{"formula": "orthorhombic NbPt2", "sg": "Immm, no. 71", "case": "(010) facet, 7.9 Å thick film", "xc": "PET-OMAD-S (machine-learned potential)", "E_surf [J/m²]": 2.83}
{"formula": "Fe", "sg": "Fm-3m", "case": "(001) surface, 11.9 Å film", "xc": "MEAM (force field)", "E_surf [J/m²]": 2.35, "measured": "Fe (phase not stated): mean surface energy = 2.1 J/m² (generally measured just below melting point)"}